First-principles data

Ba2HfTiS6 (space group Fm-3m)
functional: r2SCAN
V/N: 24 Å³/atom

SnSbP (space group Cm)
functional: r2SCAN+rVV10
V/N: 27 Å³/atom

Ta2RhCu (space group P4mm)
functional: r2SCAN
V/N: 15 Å³/atom

LaSc5Ru6 (space group Immm)
functional: r2SCAN
V/N: 17 Å³/atom